Simulation summary

formula & space group & system & method & result \\
\hline
FeNiB2 & Pmc21 & applied [001]–[010] shear of +1.5% & PBE & calculated band gap 0.0 eV \\
CdHgSe2 & P-4m2 & - & Stillinger-Weber (force field) & volume 28 Å³ per atom \\
ZrTiN2 & R-3m & biaxially strained by -1.6% in the (0001) plane & PBEsol & strain along the (0001) plane normal 1.395 % \\
WMoS4 & - & two-dimensional crystal & revPBE & calculated smallest direct gap 1.656 eV \\